First-principles data

SiC7 [P-43m, cubic], +2.4% biaxial strain in the (001) plane, other dimensions held
functional: DFT-PBEsol
remark: without LO-TO splitting
highest zone-center phonon frequency: 1173 cm⁻¹